DFT results

Pt$_3$MnSr$_2$Si$_4$ in C222, #21 was studied in HSEsol, where its N(E) within ~0.4 eV of E$_F$ equals 0.344 states/eV per atom, its spin polarization P close to the Fermi level equals 5.32 % and its largest local magnetic moment (spin contribution) equals 4.064 Bohr magnetons.
Within r2SCAN+D4, a neutral Lu vacancy (17-fold site) in Lu5Si3O in Fmmm (36-atom cell) is found to have a N(E) within ~0.4 eV of E$_F$ of 0.423 states/eV per atom.
Within LDA, a Sn$_2$Ni$_2$Cu$_3$Ag(11$\bar{2}$0) slab in R$\bar{3}$m, #166 (film thickness 6.4 Å) is found to have a WF of 4.9 eV.
Within PBEsol, the point defect $\mathrm{S_{O}}$ in η-carbide-type Ni$_2$Ti$_4$O (substitution level 1/4) is found to have a N(E) within ~0.4 eV of E$_F$ of 1.115 states/eV per atom and a largest local magnetic moment (spin contribution) of 0.000 Bohr magnetons.
CuTaVO6 in P1 was studied in PBEsol+DMFT (remark: not the ground state), where its largest lasting magnetic moment of any d shell in the paramagnetic regime equals 0.811 Bohr magnetons and its largest instantaneous d-electron local moment equals 1.437 Bohr magnetons.
The neutral point defect $\mathrm{O_{i}}$ in PbC$_4$O$_4$ (lead(II) squarate) in I4$_1$/amd, #141 (periodic cell with 36 atoms) was studied in r2SCAN, where its net spin magnetic moment per cell equals 2 Bohr magnetons and its largest local magnetic moment (spin contribution) equals 1.558 Bohr magnetons.
The (11-20) surface of LaPd2Ga in R-3m (13.1 Å film) was studied in r2SCAN, where its WF equals 3.7 eV.
The (001) surface of BaTiO3 in C2/c (11.9 Å film) was studied in r2SCAN+D3(BJ)-ATM, where its electron affinity χ equals 1.4 eV. When BaTiO3 (P4mm) is measured, the electron affinity is 3.82 eV.